{"compound": "α-Si3N4", "space_group": "P31c", "system": "S substituting for N (site 1 of 4), 1 in 16", "method": "GGA-PBEsol", "remark": "doubtful: the moment doesn't fit the electron count, so bands are partly filled on this k-mesh", "net spin magnetization integrated over the cell [μB]": 0.834, "maximum spin magnetic moment on a single atom [μB]": 0.090}
{"compound": "ordered Na₀.₅Li₀.₅NbO₃", "space_group": "R3", "system": "Cl(O) center (site 1 of 2), 1 of 24 replaced", "method": "GGA-PBEsol", "net spin magnetization integrated over the cell [μB]": 1, "maximum spin magnetic moment on a single atom [μB]": 0.190}
{"compound": "ordered AlP₀.₅As₀.₂₅Sb₀.₂₅", "space_group": "P-42m", "system": "Va(As)⁰ center, supercell of 32 atoms", "method": "LAK", "remark": "doubtful", "net spin magnetization integrated over the cell [μB]": 0.333, "maximum spin magnetic moment on a single atom [μB]": 0.013}
{"compound": "TaScBa₂O₆", "space_group": "Pmm2", "system": "Cl(O) center (site 1 of 5), 1 of 24 replaced", "method": "r²SCAN", "remark": "doubtful", "net spin magnetization integrated over the cell [μB]": 0.004, "maximum spin magnetic moment on a single atom [μB]": 0.000}
{"compound": "Ge2N2O", "space_group": "Cmc21", "system": "H substituting for O, 25% H", "method": "r²SCAN", "net spin magnetization integrated over the cell [μB]": 1, "maximum spin magnetic moment on a single atom [μB]": 0.194}
{"compound": "ilmenite-type lithium niobate", "space_group": "R-3", "system": "Va(Nb)⁰ center, supercell of 40 atoms", "method": "LDA", "net spin magnetization integrated over the cell [μB]": 5, "maximum spin magnetic moment on a single atom [μB]": 0.792}
{"compound": "B₃Al₂P₅", "space_group": "Cm", "system": "Zn(Al) center (site 1 of 2), 1 of 6 replaced", "method": "GGA-PBE", "remark": "doubtful", "net spin magnetization integrated over the cell [μB]": 0.192, "maximum spin magnetic moment on a single atom [μB]": 0.020}
{"compound": "ordered Hf₀.₅Zr₀.₅SSe", "space_group": "P3m1", "system": "As(S) center (next to 3 Hf), 1-in-8 doping, with +2.4% equibiaxial strain parallel to (0001)", "method": "r2SCAN+D3(BJ)-ATM", "remark": "doubtful", "net spin magnetization integrated over the cell [μB]": 0.312, "maximum spin magnetic moment on a single atom [μB]": 0.081}
{"compound": "ordered PbZr₀.₅Ti₀.₅O₃", "space_group": "I4mm", "system": "Ta(Zr) center, 1 of 4 replaced", "method": "r²SCAN", "remark": "doubtful: the moment doesn't fit the electron count, so bands are partly filled on this k-mesh", "net spin magnetization integrated over the cell [μB]": 0.734, "maximum spin magnetic moment on a single atom [μB]": 0.286}
{"compound": "Zn₅MgO₆", "space_group": "R3", "system": "Va(Zn)⁰ center (site 2 of 3), supercell of 24 atoms", "method": "PW91", "net spin magnetization integrated over the cell [μB]": 1.958, "maximum spin magnetic moment on a single atom [μB]": 0.395}
{"compound": "Si₆CGe₅", "space_group": "Pmm2", "system": "Sb(Si) center (site 2 of 4), 1 of 12 replaced", "method": "WC", "remark": "doubtful", "net spin magnetization integrated over the cell [μB]": 0.448, "maximum spin magnetic moment on a single atom [μB]": 0.102}
{"compound": "YAlO3", "space_group": "R32", "system": "Ti substituting for Y, 12.5% Ti", "method": "r²SCAN", "net spin magnetization integrated over the cell [μB]": 0.999, "maximum spin magnetic moment on a single atom [μB]": 0.780}
{"compound": "rutile manganese(II) fluoride", "space_group": "P4₂/mnm", "system": "S(F) center, 1 of 16 replaced", "method": "GGA-PBEsol", "remark": "doubtful", "net spin magnetization integrated over the cell [μB]": 0.334, "maximum spin magnetic moment on a single atom [μB]": 4.532}
{"compound": "MnMg₄O₅", "space_group": "R-3m", "system": "Va(O)⁰ center (site 2 of 3), supercell of 40 atoms", "method": "LDA", "remark": "doubtful: the moment doesn't fit the electron count, so bands are partly filled on this k-mesh", "net spin magnetization integrated over the cell [μB]": 18.87, "maximum spin magnetic moment on a single atom [μB]": 4.405}
{"compound": "ordered MgSn₀.₅Si₀.₅N₂", "space_group": "I-4", "system": "Va(Sn)⁰ center, supercell of 32 atoms", "method": "PW91", "net spin magnetization integrated over the cell [μB]": 4, "maximum spin magnetic moment on a single atom [μB]": 0.701}
{"compound": "Pb4SnSe3Te2", "space_group": "Cm", "system": "Bi substituting for Te (site 2 of 2), 1 in 6", "method": "LDA", "remark": "doubtful", "net spin magnetization integrated over the cell [μB]": 0.007, "maximum spin magnetic moment on a single atom [μB]": 0.001}
{"compound": "ordered Ga₀.₅Al₀.₅As₀.₅Sb₀.₅", "space_group": "P3m1", "system": "Cd(Al) center, 1 of 9 replaced", "method": "GGA-PBE", "remark": "doubtful", "net spin magnetization integrated over the cell [μB]": 0.167, "maximum spin magnetic moment on a single atom [μB]": 0.012}
{"compound": "ReMgSr₂O₆", "space_group": "Fm-3m", "system": "N(O) center, 1 of 24 replaced", "method": "r²SCAN", "net spin magnetization integrated over the cell [μB]": 3, "maximum spin magnetic moment on a single atom [μB]": 0.421}
{"compound": "calcite-type zinc carbonate", "system": "Na(Zn) center, 1 of 8 replaced", "method": "PBE+D3", "remark": "doubtful: the moment doesn't fit the electron count, so bands are partly filled on this k-mesh", "net spin magnetization integrated over the cell [μB]": 0.721, "maximum spin magnetic moment on a single atom [μB]": 0.038}
{"compound": "Zr2N2S", "space_group": "P63/mmc", "system": "As substituting for S, 25% As", "method": "GGA-PBEsol", "remark": "doubtful", "net spin magnetization integrated over the cell [μB]": 0.101, "maximum spin magnetic moment on a single atom [μB]": 0.049}
{"compound": "In2YAlN4", "space_group": "Pm", "system": "Cd substituting for Y, 1 in 4", "method": "GGA-PBEsol", "net spin magnetization integrated over the cell [μB]": 0.932, "maximum spin magnetic moment on a single atom [μB]": 0.142}
{"compound": "ordered Sn₀.₂₅Ge₀.₅Si₀.₂₅O₂", "space_group": "Imm2", "system": "B(Ge) center (site 2 of 2), dopant: B, 25%", "method": "SCAN", "remark": "doubtful", "net spin magnetization integrated over the cell [μB]": 1}
{"compound": "GeSi₂N₄", "space_group": "Pm", "system": "Va(Ge)⁰ center (site 2 of 2), supercell of 28 atoms", "method": "r2SCAN+D3(BJ)", "net spin magnetization integrated over the cell [μB]": 4, "maximum spin magnetic moment on a single atom [μB]": 0.746}
{"compound": "magnesium germanium nitride (MgGeN₂)", "space_group": "P3m1", "system": "Va(N)⁰ center (next to 1 Ge), supercell of 36 atoms", "method": "vdW-DF2", "remark": "doubtful", "net spin magnetization integrated over the cell [μB]": 0.008, "maximum spin magnetic moment on a single atom [μB]": 0.001}
{"compound": "ordered W₀.₅Mo₀.₅Se₂", "space_group": "P-6m2", "system": "Se(Mo)⁰ center, supercell of 24 atoms", "method": "GGA-PBEsol", "remark": "doubtful: the moment doesn't fit the electron count, so bands are partly filled on this k-mesh", "net spin magnetization integrated over the cell [μB]": 0.616, "maximum spin magnetic moment on a single atom [μB]": 0.179}
{"compound": "chromium tantalate (CrTaO₄)", "space_group": "Cmmm", "system": "Sn(Ta) center, doped at 1 in 4, biaxially strained by -3% in the (001) plane (tetragonal {001})", "method": "GGA-PBEsol", "net spin magnetization integrated over the cell [μB]": 11, "maximum spin magnetic moment on a single atom [μB]": 2.800}
{"compound": "defect chalcopyrite mercury gallium selenide", "system": "Sn(Ga) center (site 2 of 2), 1 of 10 replaced", "method": "GGA-PBEsol", "net spin magnetization integrated over the cell [μB]": 0.926, "maximum spin magnetic moment on a single atom [μB]": 0.124}
{"compound": "KAlF4", "space_group": "I-4m2", "system": "Pb substituting for K, 1 in 8", "method": "r2SCAN+rVV10", "net spin magnetization integrated over the cell [μB]": 1, "maximum spin magnetic moment on a single atom [μB]": 0.249}
{"compound": "SnNaP", "space_group": "P6₃mc", "system": "P(Sn)⁰ center, supercell of 24 atoms", "method": "GGA-PBEsol", "remark": "doubtful", "net spin magnetization integrated over the cell [μB]": 0.200, "maximum spin magnetic moment on a single atom [μB]": 0.037}
{"compound": "Al₂GaB₃N₆", "space_group": "P3m1", "system": "Ge(B) center (site 2 of 3), 1 of 12 replaced", "method": "LDA", "remark": "doubtful", "net spin magnetization integrated over the cell [μB]": 0.440, "maximum spin magnetic moment on a single atom [μB]": 0.168}
{"compound": "sodium yttrium sulfide (NaYS₂)", "space_group": "R-3m", "system": "Va(Y)⁰ center, supercell of 28 atoms", "method": "LDA", "remark": "doubtful: the moment doesn't fit the electron count, so bands are partly filled on this k-mesh", "net spin magnetization integrated over the cell [μB]": 2.799, "maximum spin magnetic moment on a single atom [μB]": 0.395}
{"compound": "ordered Si₀.₅Ge₁.₅N₂O", "space_group": "P1", "system": "Va(N)⁰ center (site 1 of 4), supercell of 30 atoms", "method": "PW91", "remark": "doubtful", "net spin magnetization integrated over the cell [μB]": 1}